an isolated Si⁰–As⁰ atom pair (lowest electronic state found, relative to the separate atoms) was studied in scalar-relativistic PBE0 (remark: not checked against measurements), where its interatomic potential energy U(r) at r = 0.2 Å equals 8774.7 eV, its interatomic potential energy U(r) at r = 0.25 Å equals 5487.6 eV, its interatomic potential energy U(r) at r = 0.3 Å equals 3569.8 eV, its interatomic potential energy U(r) at r = 0.35 Å equals 2410.4 eV, its interatomic potential energy U(r) at r = 0.4 Å equals 1694.5 eV and its interatomic potential energy U(r) at r = 0.45 Å equals 1235.7 eV.

Within scalar-relativistic CCSD(T), an isolated Y⁰–Mo⁰ atom pair (lowest electronic state found, relative to the separate atoms) (remark: not checked against measurements) is found to have an interatomic potential energy U(r) at r = 0.5 Å of 2425.8 eV, an interatomic potential energy U(r) at r = 0.6 Å of 1343.5 eV, an interatomic potential energy U(r) at r = 0.7 Å of 807.7 eV, an interatomic potential energy U(r) at r = 0.8 Å of 501.8 eV, an interatomic potential energy U(r) at r = 0.9 Å of 311.7 eV and an interatomic potential energy U(r) at r = 1 Å of 193.9 eV.

an isolated F⁰–Rh⁰ atom pair (lowest electronic state found, relative to the separate atoms) was studied in scalar-relativistic Hartree-Fock (remark: not checked against measurements), where its interatomic potential energy U(r) at r = 0.2 Å equals 7661.3 eV, its interatomic potential energy U(r) at r = 0.25 Å equals 4749.2 eV, its interatomic potential energy U(r) at r = 0.3 Å equals 3090.1 eV, its interatomic potential energy U(r) at r = 0.35 Å equals 2109.5 eV, its interatomic potential energy U(r) at r = 0.4 Å equals 1501.7 eV and its interatomic potential energy U(r) at r = 0.45 Å equals 1098.6 eV.

Within scalar-relativistic CCSD(T), an isolated F⁰–Fe⁰ atom pair (lowest electronic state found, relative to the separate atoms) (remark: not checked against measurements) is found to have an interatomic potential energy U(r) at r = 0.125 Å of 11315.9 eV, an interatomic potential energy U(r) at r = 0.15 Å of 8185.9 eV, an interatomic potential energy U(r) at r = 0.2 Å of 4646.2 eV, an interatomic potential energy U(r) at r = 0.25 Å of 2881.9 eV, an interatomic potential energy U(r) at r = 0.3 Å of 1922.6 eV and an interatomic potential energy U(r) at r = 0.35 Å of 1346.1 eV.

Within scalar-relativistic r2SCAN, an isolated pair of neutral Li and In atoms (lowest electronic state found, relative to the separate atoms) (remark: not checked against measurements) is found to have an interatomic potential energy U(r) at r = 0.8 Å of 79.18 eV, an interatomic potential energy U(r) at r = 0.9 Å of 50.45 eV, an interatomic potential energy U(r) at r = 1 Å of 32.81 eV, an interatomic potential energy U(r) at r = 1.1 Å of 21.86 eV, an interatomic potential energy U(r) at r = 1.2 Å of 14.89 eV and an interatomic potential energy U(r) at r = 1.3 Å of 10.30 eV.

an isolated Mn⁰–Zr⁰ atom pair (lowest electronic state found, relative to the separate atoms) was studied in scalar-relativistic PBE0 (remark: not checked against measurements), where its interatomic potential energy U(r) at r = 1.2 Å equals 32.15 eV, its interatomic potential energy U(r) at r = 1.3 Å equals 17.65 eV, its interatomic potential energy U(r) at r = 1.4 Å equals 9.131 eV, its interatomic potential energy U(r) at r = 1.5 Å equals 4.433 eV, its interatomic potential energy U(r) at r = 1.6 Å equals 2.117 eV and its interatomic potential energy U(r) at r = 1.8 Å equals -0.168 eV.

an isolated pair of neutral S and Mn atoms (lowest electronic state found, relative to the separate atoms) was studied in scalar-relativistic PBE0 (remark: not checked against measurements), where its interatomic potential energy U(r) at r = 0.5 Å equals 812.7 eV, its interatomic potential energy U(r) at r = 0.6 Å equals 474.8 eV, its interatomic potential energy U(r) at r = 0.7 Å equals 284.7 eV, its interatomic potential energy U(r) at r = 0.8 Å equals 166.0 eV, its interatomic potential energy U(r) at r = 0.9 Å equals 98.76 eV and its interatomic potential energy U(r) at r = 1 Å equals 61.02 eV.

Within scalar-relativistic r2SCAN, an isolated Ca⁰–Co⁰ atom pair (lowest electronic state found, relative to the separate atoms) (remark: not checked against measurements) is found to have an interatomic potential energy U(r) at r = 0.5 Å of 1018.7 eV, an interatomic potential energy U(r) at r = 0.6 Å of 534.3 eV and an interatomic potential energy U(r) at r = 0.7 Å of 287.1 eV.